crystal; symmetry; functional; lowest zone-centre optic mode frequency (negative when imaginary) [cm-1]
PbMgS2; R-3m, rhombohedral; PBEsol; 84.54